formation of Al(N(CH3)2)I* and I* from Al(N(CH3)2)I2* on the Al-terminated (110) facet of γ-phase TiAl by rev-vdW-DF2 → Al-I distance in the transition state (breaking bond) 3.19 Å, magnitude of the transition state's imaginary frequency (rigid slab) 17 cm-1, net Bader charge on the adsorbate in the transition state -1.27 e, zero-point correction to the forward barrier -0.01 eV
anatase cell of 8 TiO2 units in which indium replaces 1 of the titanium atoms and chlorine replaces 1 of the oxygen atoms, lowest arrangement found, stress-free, space group P1 by HSE06 on r²SCAN+rVV10 geometries (remark: not checked against measurements; functionals give different forms of the anatase cell) → calculated band gap 4.02 eV
BaPd5 (P6/mmm), r2SCAN structure by LAK + Boltzmann transport with a constant mean free path (remark: not checked against measurements) → transverse orbital magnetoresistance Δρ/ρ (averaged over three axes, with field times mean free path at 100 T nm) 2.2 %, transverse orbital magnetoresistance Δρ/ρ (averaged over three axes, with field times mean free path at 1000 T nm) 43 %, longitudinal orbital magnetoresistance Δρ/ρ (averaged over three axes, with field times mean free path at 100 T nm) 1.1 %, longitudinal orbital magnetoresistance Δρ/ρ (averaged over three axes, with field times mean free path at 1000 T nm) 16 %
the third transition state in the aqueous cleavage of the Si-O bond of Si(OH)2-O in the ring Si(OH)2O(Si(OH)2O) (a cluster model of strained SiO2) by water (helped by H3PO4), 3 further explicit waters, etchant at 1 mol/L, associative path; at this point: Si-O breaks and H transfer by B3LYP-D4/C-PCM → Si-O distance (bond to the leaving group) 2.089 Å, magnitude of the imaginary frequency 197 cm-1
diamond cubic Si (Fd-3m), Ir on Si's site, neutral, 1 unpaired electron by HSE06 (partly with r²SCAN force constants) + T-matrix and Boltzmann transport (remark: the same calculation in r2SCAN missed its lab check; leaves out scattering by the defect's spin or reorientation; rough, as it's largely extrapolated to long waves; rough, as its electronic state depends on the k-points) → lattice thermal conductivity at 300 K (1e21 defects/cm³) 11.5 W/(m K)
TiSi (titanium monosilicide) (Pnma), free-standing [010] nanowire (d = 0.85 nm), 14 atoms per repeat, as Ti7Si7, 300 K, current along the wire by PBEsol on rescaled r²SCAN geometries (remark: not checked against measurements) → ballistic conductance 3.28 G₀, ballistic conductance per cross-sectional area 0.452 ×10¹⁵ S/m², ratio to the bulk's ballistic conductance per area 1.72, ratio to the bulk's conductivity (at the same constant relaxation time) 0.994, share of the ballistic conductance in the majority spin channel 59 %
wurtzite zinc oxide, O-site P (P_O), charge 0, spin 1/2, about C1 symmetry, nucleus: Zn with 3 O at 1.94 to 1.97 Å and 1 P at 2.27 Å, 2.27 Å from the atom with the most spin by HSE06 (remark: the isotropic part lacks core polarization) → principal ⁶⁷Zn hyperfine value (smallest in size) 10.1 MHz, principal ⁶⁷Zn hyperfine value (middle in size) 11.0 MHz, principal ⁶⁷Zn hyperfine value (largest in size) 27.8 MHz
SiH2I2(a) → SiHI2(a) + H(a) on CoSi(100)-Co/Si by r²SCAN+rVV10//rev-vdW-DF2 (remark: the same calculation in rev-vdW-DF2 missed its lab check; it probably has a faster way to split; an earlier saddle may be higher; the slab's lower magnetic state isn't used) → energy of the transition state relative to the gas-phase reactant -2.00 eV